Simulation summary

| compound | system | functional | remark | Ru 3d5/2 core-level binding energy relative to EF (calibrated against one experimental peak) [eV] | ΔBE(Ru 3d5/2) vs. the substrate peak [eV] |
|---|---|---|---|---|---|
| Ru(0001), with a quarter layer of O in hcp hollows (2×2) | surface Ru atom (bonded to H and 9 Ru; 1.2 Å below the adsorbate-free surface's top heavy atom) beside the adsorbed product of the step SiMe3(NMe2) → SiMe3* + NMe2*, coverage 0.99 per nm² | RPBE ΔSCF on r2SCAN+rVV10 geometries | its lab check passed, but had no case like this; the product may have lower forms | 279.58 | -0.42 |